Simulation summary

hexagonal VB$_{2}$ | linear response in r2SCAN | e-ph coupling parameter λ from the r²SCAN meta-GGA 0.32
tetragonal CdZn$_{3}$S$_{4}$ in I-42m, No. 121, temperature: 300 | Boltzmann equation in r2SCAN | orientationally averaged κ$_{lat}$ at 300 K from r2SCAN 13.9 W/m-K | lowest principal lattice thermal conductivity at 300 K from the phonon Boltzmann equation with r2SCAN force constants 13.20 W/m-K | ratio of κ$_{L}$ in the most conductive direction to that in the least conductive at 300 K (Boltzmann transport, r²SCAN) 1.08 | mean phonon Γ/ω at 300 K (r2SCAN BTE) 1.49 % | coherence fraction κ$_{C}$/(κ$_{P}$ + κ$_{C}$) at 300 K from r2SCAN BTE calculations 0.91 %
zircon-type LuVO$_{4}$ in I4$_{1}$/amd, No. 141, temperature: 300 | DFT (PBEsol) | lattice thermal conductivity along the most conductive direction at 300 K from the Boltzmann transport equation with PBEsol 7.06 W/m-K | directionally averaged isotopically pure lattice thermal conductivity κ$_{lat}$ at 300 K from the Boltzmann transport equation with the PBEsol functional 6.20 W/m-K | proportion of heat-carrying phonon scattering caused by 4-phonon interactions at 300 K (Peierls-Boltzmann equation, DFT-PBEsol) 6.9 % | phonon mean free path at 50% cumulative lattice thermal conductivity at 300 K (BTE, PBEsol) 24.0 nm | a-axis lattice thermal conductivity at 300 K (BTE, PBEsol) 5.77 W/m-K | BTE-calculated LTC parallel to the b axis at 300 K using the PBEsol functional 5.77 W/m-K; vs experimental value: thermal conductivity = 9.77 W/(m K) (zircon type, along c)
rhombohedral K2Sn2O3 in R-3m | r2SCAN meta-GGA | rigidity modulus 24 GPa | modulus of elasticity in tension 59 GPa
orthorhombic BaTi$_{4}$O$_{9}$ in Pmmn, No. 59 | r2SCAN meta-GGA | volumetric mass density 4.50 g/cm^3 | E$_{hull}$ (compound itself excluded from the hull) 9 meV per atom | cohesive energy per atom 6.68 eV per atom; vs experimental value: density = 4.55 g/cm³ (orthorhombic)
Ca2Sb2O7 in Imma, (110) surface | r2SCAN meta-GGA (remark: may be polar) | E$_{surf}$ 1.58 J/m²
monoclinic CaCdSi$_{2}$P$_{4}$ in C2, No. 5 | r2SCAN meta-GGA | volumetric mass density 3.20 g/cm^3 | cohesive energy per atom 3.74 eV per atom
triclinic Cu$_{2}$Te$_{2}$Se in P-1, No. 2 | r2SCAN meta-GGA | r2SCAN superconducting coherence length in the clean limit 3753 nm | λ$_{L}$ (clean limit, r2SCAN) 116 nm | twice the first moment of the Eliashberg function α²F(ω) in r2SCAN 39 meV² | r2SCAN logarithmically averaged phonon energy ħω_log 6.5 meV
orthorhombic TiAs$_{2}$ in Pnnm, No. 58 | r2SCAN meta-GGA | rigidity modulus 75 GPa | modulus of elasticity in tension 185 GPa
trigonal Y$_{2}$Rh$_{3}$In in P-3m1, No. 164 | r2SCAN meta-GGA | E$_{f}$ -0.82 eV per atom
tetragonal Hg$_{2}$GeSiP$_{4}$ in I-4, No. 82 | HSE06, on the structure from r2SCANh, of the electrons alone, at long wavelengths | n$_{HSE06}$ 3.396 | birefringence at the HSE06 level 0.053
orthorhombic NdCrB$_{4}$ in Pbam, No. 55, (101) face | r2SCAN meta-GGA | E$_{surf}$ 2.53 J/m²